| Crystal | Symmetry | System | Functional | Remark | Result |
|---|---|---|---|---|---|
| Zr$_{2}$W$_{3}$TiC$_{6}$ | P4mm | - | rSCAN | - | N(E) within ~0.4 eV of E$_{F}$ 0.367 states/eV per atom |
| La$_{6}$Mn$_{2}$InGaS$_{14}$ | P3 | magnetic moments reversed on every other (0001) plane | HISS | - | atomic volume 23.4 Å³/atom |
| Mn$_{6}$SiGeC$_{2}$ | I$\bar{4}$2m | (001) in-plane biaxial strain of +3%, no out-of-plane cell relaxation | r2SCAN+rVV10 | - | magnetic moment per atom 1.54 μB per atom |
| tetracobalt nitride (Co$_{4}$N) | Pm$\bar{3}$m | under uniaxial strain of -2% in the [001] direction | DFT-HSE06 | - | calculated energy band gap 0.00 eV |
| Y3As2Bi | P-3m1 | P3m1 order with 33% unlike pairs | DFT-HSE06 | doubtful: a label or description may not fit the structure that was computed | N(E) within ~0.4 eV of E$_{F}$ 0.122 states/eV per atom |
| Zn$_{2}$PbSrO$_{2}$S$_{2}$ | P3m1 | - | DFT-HSE06 | - | calculated E$_{g}$^dir 3.405 eV; median of the energy distribution of optical transitions 7.026 eV |
| BaMgAu | P$\bar{6}$2m | under uniaxial strain of +3% in the [11$\bar{2}$0] direction, other dimensions fixed | DFT-r2SCAN | - | ⟨d$_{NN}$⟩ 3.058 Å; shortest bond length from Mg to its first coordination sphere 2.829 Å; longest Mg bond length in the first coordination shell 3.685 Å |
| CuAu-type NiPt | - | under biaxial strain of -1.2% in the (100) plane | EAM (force field) | - | atomic volume 12.5 Å³/atom |
| Fe$_{3}$Pt$_{2}$Pd | Imma | NM calculation | DFT-r2SCAN | - | atomic volume 12.7 Å³/atom |
| Ga3AlN3P | R3m | -0.5% biaxial strain in the (0001) plane | DFT-HSE06 | - | atomic volume 13.0 Å³/atom |
| HfNbSiGe | P2$_{1}$/m | - | PET-OMat-S (machine-learned potential) | - | formation energy per atom -0.59 eV per atom |
| Re$_{2}$MoS$_{6}$ | - | 2D sheet | SCAN | - | N(E) within ~0.2 eV of E$_{F}$ 0.667 states/eV per atom |
| Mg2MnWO6 | P21/c | spins alternating (001) planes | N12-SX | - | calculated energy band gap 1.76 eV |
| MoPt12 | Im-3 | - | EAM (force field) | without LO-TO splitting | highest phonon wavenumber at q = 0 (without LO–TO splitting) 195 1/cm |
| V$_{6}$PdPt | Pm$\bar{3}$ | - | DFT-r2SCAN | - | N(E) within ~0.2 eV of E$_{F}$ 1.405 states/eV per atom |
| NbCo$_{3}$Ge$_{2}$ | P6$_{3}$/mmc | - | AM05 | - | atomic volume 12.4 Å³/atom |
| La$_{2}$MnZnAs$_{2}$S$_{2}$ | P$\bar{4}$m2 | - | DFT-HSE06 | - | magnetic moment per atom 0.00 μB per atom |
| Co$_{3}$Ni$_{7}$ | Amm2 | under uniaxial strain of +1% in the [100] direction | rMS-RPBEl | - | calculated energy band gap 0.00 eV |
| Cu2HPSe4 | P1 | - | DFT-PBEsol | - | formation energy per atom -0.09 eV per atom |
| CaSnS2 | R-3m | - | RPA@r2SCAN | - | relative energy vs. P4/mmm ordering 50.77 meV per atom |
| Ru$_{6}$Cu$_{2}$IrCo$_{6}$ | Cm | under uniaxial strain of +1.6% in the [001] direction | DFT-PBEsol | not the ground state; doubtful: two programs disagree under PBEsol | magnetic moment per atom 0.47 μB per atom |
| CoNi2Ag3Pt6 | Pm | - | SevenNet-0 (machine-learned potential) | - | formation energy per atom 0.03 eV per atom |
| Pb$_{3}$Sn$_{2}$S$_{2}$Te$_{3}$ | R3m | - | DFT (LDA) | - | atomic volume 28.9 Å³/atom |
| SrPd3Ge | Imma | - | PET-OMat-S (machine-learned potential) | - | bulk modulus K 76 GPa |
| VAg$_{3}$ | I4/mmm | - | DFT-r2SCAN | not the ground state | formation energy per atom 0.27 eV per atom |
| Sr$_{3}$Sc$_{2}$O$_{6}$ | I4/mmm | +6.75% [100]/[001] shear strain | GW (G0W0@r2SCAN) | - | calculated E$_{g}$^dir 4.105 eV |
| ScGaN2 | P3m1 | - | DFT (LDA) | - | electron band mass 0.23 m₀ |
| AlGaN2 | R-3m | - | DFT-HSE06 | - | relative energy vs. P$\bar{3}$m1 ordering 4.975 meV per atom |
| CsTlSnF$_{6}$ | P312 | - | DFT-r2SCAN | doubtful | electron band mass 1.08 m₀ |
| UAuC$_{2}$ | P4/nmm | - | DFT-PBEsol | - | N(E) within ~0.2 eV of E$_{F}$ 1.175 states/eV per atom; spin polarisation in the vicinity of the Fermi level 31.86 %; largest atomic spin magnetic moment 0.854 μ_B |
| MgHfPtZn | P4$_{2}$/mmc | - | mBEEF | - | atomic volume 16.5 Å³/atom |
| W$_{2}$FeB$_{2}$ | P4/mbm | - | DFT-PBEsol | - | atomic volume 10.3 Å³/atom |